amorphous mixed oxide of indium, gallium and zinc in the atomic proportions 2:3:1, O atom (bonded to 2 In and 1 Ga; to 2 In and 2 Ga without the defect; 2.41 Å from the defect) at an O vacancy (charge 0; the missing O was bonded to 1 In and 2 Ga; nearest metals Ga at 1.6 Å, In at 1.7 Å, Ga at 2.2 Å, Zn at 2.9 Å and In at 3.1 Å)
functional: HSE06 on r²SCAN geometries
remark: such values missed their lab check; a learned potential made the glass; the sign means little, as η is near 1
¹⁷O NMR quadrupolar coupling parameter C_Q: -4.92 MHz

HCN(a) → CH(a) + N(a) on Si-terminated NbSi₂(10-12) predosed to a coverage of 3.9 Cl atoms/nm², 1.53 nm² cell
functional: harmonic transition-state theory on optB88-vdW//rev-vdW-DF2
remark: the same calculation in rev-vdW-DF2 missed its lab check on clean surfaces' barriers; the barrier may be far too high, as the path may not begin at the reactant's lowest pose
log10 of the rate constant of the forward reaction in s⁻¹ at 200 °C: 1.3
log10 of the rate constant of the forward reaction in s⁻¹ at 300 °C: 3.4
log10 of the rate constant of the forward reaction in s⁻¹ at 400 °C: 4.9
log10 kb (s⁻¹ per site, unit coverages) at 300 °C: -6.3

AlN (aluminium nitride), complex of Al-site Ge and Al-site Ti (Ge_{Al}–Ti_{Al}), charge -2, atom: Ge with 3 N at 1.99 to 2.10 Å and 1 Ti at 2.40 Å, part of the defect
functional: PBEsol ΔSCF on r²SCAN geometries
remark: such values missed their lab check
Ge 2p BE shift referenced to the germanium-on-aluminum defect with charge +1: -3.36 eV

uncovered (0001) face of ruthenium, band of the in-plane vibration of H bonded to three Ru (the lower in wavenumber of 2 such; one mode per cell) at the reacting site after the step SiHMe3 → SiMe3* + H*, 1.0 nm² cell
functional: PBEsol
remark: not checked against measurements; the product may have lower forms
surface-normal component of the infrared intensity per cell: 0.8 km/mol

Si(100)-(2×1), with one F on each dimer atom, N atom (in C6H18N3Sn; bonded to 2 C and Sn; one of 3 alike) of reacted Sn(NMe2)4 (split into C6H18FN3Sn (with F from the slab, with no bond to the surface) and C2H6N (on Si)), coverage 0.85 per nm²
functional: PBEsol ΔSCF on r²SCAN+rVV10 geometries
remark: its lab check passed, but had no case like this; other products may be lower
binding energy Eb of the nitrogen 1s level with respect to the vacuum level of the surface without adsorbates (calibrated to one measured line): 404.15 eV

monoclinic zirconium(IV) oxide, complex of O-site Cl and Zr-site Nb (Cl_{O}–Nb_{Zr}), charge 0, spin 1, on the O site with 3 Zr at a mean 2.09 Å, about C1 symmetry
functional: DD-PBE0 on HSE06 geometries
summed spin population Σρ(Cl): 0.05 electrons
summed spin population Σρ(Nb): 1.42 electrons
summed spin population Σρ(O): 0.40 electrons
summed spin population Σρ(Zr): 0.13 electrons

ordered Hf₀.₅Zr₀.₅O₂ in Pc, complex of Zr-site Al and Hf-site La (Al_{Zr}–La_{Hf}), polar orthorhombic phase, Hf and Zr in alternate (001) planes, charge -1, spin 1/2, about C1 symmetry, nucleus: Hf with 7 O at 2.05 to 2.27 Å, 2.11 Å from the atom with the most spin
functional: HSE06
remark: this charge is never the stable one; the isotropic part lacks core polarization
A_iso(¹⁷⁷Hf): -23.7 MHz
¹⁷⁷Hf anisotropic hyperfine parameter b (A∥ = a + 2b): 0.47 MHz

In monomer on Rh(111)
functional: PBEsol
shortest distance to an Rh atom at the most stable adsorption site: 2.70 Å
vertical distance above the outermost atom of the clean surface, at the minimum-energy site: 2.20 Å
net atomic charge from Bader analysis at the most stable site: 0.48 e
abs(μ_spin) on the adatom (Hirshfeld, lowest site): 0.00 μ_B
relative energy of the hcp site with respect to the fcc site: -0.018 eV

Al diffusion along the fcc-Cu (001) Σ5 twist grain boundary
functional: PBEsol
remark: the same calculation in r2SCAN missed its lab check
Al–V pair migration energy along [310] (Cu sites): 0.34 eV

β-Si₃N₄(0001) surface with 6.0 NH₂ and 6.0 NH groups per nm², etch step (*N)2(*NH)Si(NH2) + HF(g) + H2O(g) → (*N)2(*NH)SiF + H2O(g) + NH3(g) (HF replacing NH2, with H2O as the proton's relay), 1.50 nm² cell
functional: r²SCAN+rVV10
remark: not checked against measurements
pre-reaction coadsorption energy of both molecules, negative when bound: -1.50 eV
ΔEr from isolated reactants to desorbed products: -1.04 eV
reaction energy from the separated reactants to the adsorbed products, before desorption: -1.94 eV
E_des of both gaseous products: 0.90 eV

SiH₂Cl₂* scission to SiH₂Cl* + Cl* on Si-terminated IrSi (011) (axis convention b < a < c) precovered by 19.1 Ir nm⁻², 1.57 nm² cell
functional: optB88-vdW//rev-vdW-DF2
remark: not checked against measurements; the surface itself rearranges; it may split as it lands; an adsorbed state may be short-lived
reaction energy for separately adsorbed reactants and products: -1.42 eV

β-gallium sesquioxide in C2/m, complex of Ga-site Si and interstitial O (Si_{Ga}–Oᵢ), charge +1, at a 4-fold site of Ga and a 3-fold site of O, Cs symmetry, local vibrational mode: the 2nd highest of 5
functional: r2SCAN
fraction of the mode's kinetic energy localized on the defect's Si atom: 0.39
fraction of the mode's kinetic energy on one O atom 1.64 Å from the defect Si atom: 0.26
mode kinetic energy fraction on O at 1.63 Å from the defect Si atom (higher value of 2 such neighbors): 0.11
fractional contribution to the mode's kinetic energy from the smaller contributor of 2 oxygen atoms 1.63 Å from the defect's silicon: 0.09
fraction of the mode's kinetic energy localized on the defect's O atom: 0.06
mode kinetic energy fraction on O at 1.43 Å from the defect's O: 0.03